First-principles data

rev-vdW-DF2 predicts that the reaction Zr(cyclo[CCHCHCHCH])(Cp)* → Zr(Cp)* + cyclo[CCHCHCHCH]* on Al-terminated D023-ZrAl3(110) (remark: this method missed its lab check; an adsorbate's ring lies on the surface, and has nearly left its metal) has an activation energy (E_a) relative to the adsorbed reactant state of 0.97 eV.
optB88-vdW//rev-vdW-DF2 predicts that the reaction MoCp(CO)2(NO)* → Mo(CO)2(NO)* + (Cp)* on Mo(321) precovered with 10.8 H per nm² (supercell area of 1.67 nm²) (remark: the same calculation in rev-vdW-DF2 missed its lab check on clean surfaces' barriers; an adsorbed state may be short-lived; the barrier may be far too high, as the path may not begin at the reactant's lowest pose; only an estimate, as no saddle converged) has an activation energy (E_a) relative to the adsorbed reactant state of 2.78 eV.
rev-vdW-DF2 predicts that HCHO* → CH2* + O* on Ru(0001) with 1.9 nm⁻² of preadsorbed 1,3-cyclohexadiene (1.59 nm² cell, chd: 1,3-cyclohexadiene) (remark: this method missed its lab check on clean surfaces' barriers) has an activation energy (E_a) relative to the adsorbed reactant state of 0.87 eV and a reverse barrier height, E_b,rev, from products at infinite separation on the surface of 1.97 eV.
RPBE//rev-vdW-DF2 gives the reaction cyclo[C(CHCH2)CHCHCHCH]* → cyclo[C(CCH2)CHCHCHCH]* + H* on Ru/Si-terminated CsCl-type RuSi(110) precovered with 14.4 Si per nm² (0.97 nm² cell) (remark: the surface itself rearranges; the layer rearranges into a higher form than its reference, and a lower one may exist; the barrier may be too high, as the path starts above the reactants' lowest state) an activation energy (E_a) relative to the adsorbed reactant state of 1.80 eV.
optB88-vdW//rev-vdW-DF2 predicts that the transfer of one hydrogen atom from SiHCl3* to the surface, leaving SiCl3*, on NiSi(111) (Ni/Si-terminated, 1.7 preadsorbed CH2CHCH2/nm²) (supercell area of 1.16 nm²) (remark: the same calculation in rev-vdW-DF2 missed its lab check on clean surfaces' barriers) has an activation energy (E_a) relative to the adsorbed reactant state of 0.26 eV and an E_TS(covered) − E_TS(clean), both relative to the gas phase of -0.18 eV.
optB88-vdW//rev-vdW-DF2 predicts that the reaction CH3N(CH2)CH3* → CH3N(CH)CH3* + H* on Al/Cu-terminated θ-CuAl2(101) (remark: the same calculation in rev-vdW-DF2 missed its lab check) has an activation energy (E_a) relative to the adsorbed reactant state of 1.14 eV.
optB88-vdW//rev-vdW-DF2 gives the reaction Hf(NH2)CpCl3* → HfCpCl3* + NH2* on Hf/N-terminated HfN(100) (remark: the same calculation in rev-vdW-DF2 missed its lab check) an activation energy (E_a) relative to the adsorbed reactant state of 1.00 eV.
RPBE//rev-vdW-DF2 gives the dissociation of NH2* into NH* and H* on the Si-terminated (112) surface of tetragonal MoSi2 precovered with 16.9 Si/nm² (supercell area of 1.24 nm²) (remark: the surface itself rearranges; the layer rearranges into a lower form than its reference; the layer has a lower arrangement that the search missed; counts from the reactant's rearranged layer) an activation energy (E_a) relative to the adsorbed reactant state of 1.26 eV.
optB88-vdW//rev-vdW-DF2 predicts that the reaction Pt(CH2CHCH2)2* → Pt(CH2CHCH2)(CH2CHCH)* + H* on Si-terminated PtSi(011) (axes b < a < c) precovered with 2.5 H per nm² (1.58 nm² cell) (remark: the same calculation in rev-vdW-DF2 missed its lab check on clean surfaces' barriers; the barrier may be too low, as DFT didn't follow the whole path) has an activation energy (E_a) relative to the adsorbed reactant state of 0.94 eV, an E_a,app (from the gas-phase reactant) of -2.85 eV and an E_TS(covered) − E_TS(clean), both relative to the gas phase of 0.05 eV.
r2SCAN+rVV10//rev-vdW-DF2 predicts that the reaction CCHCC(O)CH2CH2CC* → CH2C(O)CCHC* + CH2CC* on Ir(100) (remark: the same calculation in rev-vdW-DF2 missed its lab check) has an activation energy (E_a) relative to the adsorbed reactant state of 1.49 eV.
optB88-vdW//rev-vdW-DF2 gives the reaction NiCp(NO)* → Ni(cyclo[CCHCHCHCH])(NO)* + H* on Si-terminated NiSi2(111) precovered with 5.2 I per nm² (supercell area of 1.15 nm²) (remark: the same calculation in rev-vdW-DF2 missed its lab check on clean surfaces' barriers; an adsorbed state may be short-lived) an activation energy (E_a) relative to the adsorbed reactant state of 1.33 eV.
rev-vdW-DF2 predicts that the reaction CH3CCHC* → CH2CCHC* + H* on Rh(100) (remark: this method missed its lab check) has an activation energy (E_a) relative to the adsorbed reactant state of 0.60 eV.
optB88-vdW//rev-vdW-DF2 gives the reaction Al(Me-amd)I* → Al(Me-amd)* + I* on Al/Cu-terminated η2-CuAl(001) (axes b < c < a) (Me-amd: N,N'-dimethylacetamidinate) (remark: the same calculation in rev-vdW-DF2 missed its lab check; the saddle has no imaginary mode on a rigid slab; the top lies below the separated reactants or products) an activation energy (E_a) relative to the adsorbed reactant state of 0.55 eV.
r2SCAN+rVV10//rev-vdW-DF2 predicts that loss of one H atom from adsorbed HN(CH3)2 to the surface, forming N(CH3)2* and H*, on Al-terminated NiAl(100) (remark: the same calculation in rev-vdW-DF2 missed its lab check) has an activation energy (E_a) relative to the adsorbed reactant state of 0.84 eV and an E_a,app (from the gas-phase reactant) of -0.68 eV.
r2SCAN+rVV10//rev-vdW-DF2 predicts that the decomposition of SiH3N(CH3)2* to SiH2N(CH3)2* + H* over silicon-terminated TaSi2(10-12) with preadsorbed chlorine (7.9 atoms/nm²) (supercell area of 1.53 nm²) (remark: the same calculation in rev-vdW-DF2 missed its lab check on clean surfaces' barriers; the surface itself rearranges; the layer rearranges into a higher form than its reference, and a lower one may exist; an adsorbed state may be short-lived; it may split as it lands; the layer has a lower arrangement that the search missed; may include a further rebuilding of the surface) has an activation energy (E_a) relative to the adsorbed reactant state of 0.05 eV.
r2SCAN+rVV10//rev-vdW-DF2 predicts that the reaction CH3* → CH2* + H* on Al-terminated Al3Ta(110) precovered with 8.6 CH3 per nm² (1.4 nm² cell) (remark: the same calculation in rev-vdW-DF2 missed its lab check on clean surfaces' barriers; the layer has a lower arrangement that the search missed; the layer rearranges into a higher form than its reference, and a lower one may exist; a lower path, on which other bonds change too, may exist; the barrier may be too low, as DFT didn't follow the whole path) has an activation energy (E_a) relative to the adsorbed reactant state of 0.78 eV and an E_TS(covered) − E_TS(clean), both relative to the gas phase of 0.55 eV.